Computed values

Crystal  Case  Theory  Remark  Principal ¹⁷⁷Hf hyperfine value (smallest in size) [MHz]  Principal ¹⁷⁷Hf hyperfine value (middle in size) [MHz]  Principal ¹⁷⁷Hf hyperfine value (largest in size) [MHz]
baddeleyite-type hafnium oxide  Nb_Hf–C_O complex, charge +2, spin 1/2, on the O site with 3 Hf at a mean 2.08 Å, about C1 symmetry, nucleus: Hf with 7 O at 2.02 to 2.24 Å, 3.1 Å from the atom with the most spin  HSE  hardly checked against measurements for such a metal; the isotropic part lacks core polarization  27.3  27.7  33.8